Computed values

Q: What does PET-OMat-S (machine-learned potential) give for Ta3Mo4 (space group I4/mmm)?
A: The bulk modulus is 228 GPa.

Task: estimate the r2SCAN+D3(BJ) result for Nb2CSe2 (space group R-3m) (+1% biaxial strain in the (0001) plane).
Answer: strain normal to the (0001) plane -0.710 %

Task: estimate the r2SCAN result for Ti3GaC2 (space group P63/mmc, No. 194).
Answer: formation energy -1.0 eV/atom

Task: estimate the MACE-MPA-0 (machine-learned potential) result for TiTaPt2AlCu3 (space group Pmm2, No. 25) (-1% equibiaxial strain in (001)).
Answer: energy relative to the unstrained cell 1.450 meV/atom and mean in-plane stress, positive in tension -1.626 GPa

Task: estimate the WC result for ordered ScTe0.75Se0.25 (space group Cmmm, No. 65).
Answer: density of states within about 0.4 eV of the Fermi level 0.647 states/eV per atom

Task: estimate the PBEsol result for Pd2BiTe (space group P-6m2, No. 187).
Answer: volume 22 Å³/atom

Q: What does r2SCAN give for Cu5Li4 (space group I4/mmm)?
A: The volume is 12 Å³/atom.

Q: What does SCAN+rVV10 give for SrMgCr2O8 (space group I-4m2, No. 119)?
A: The formation energy is -2.3 eV/atom.